First-principles data

r2SCAN molecular dynamics predicts that the recoil ejection of HfF4 from the surface of reconstructed, initially unterminated m-HfO₂(001) with 2 F substituting for each O (11.4 per nm²) (kick along the outward normal to the group HfF4 as a whole with ligands that it shared with its neighbours, which has 2 Hf-O, 1 Hf-F and 4 F-Hf bonds to the surface and whose Hf lies 1.22 Å below the highest atom, 1.06 nm² cell at 0 K, one trajectory after a recoil of 19.1 eV) (remark: may be off, as the trajectory didn't conserve energy well) has a F_restoring on HfF₄ at t = 363.11 fs of 0.25 eV/Å, a F_restoring on HfF₄ at t = 410.8 fs of -0.26 eV/Å and a F_restoring on HfF₄ at t = 456.25 fs of -0.06 eV/Å.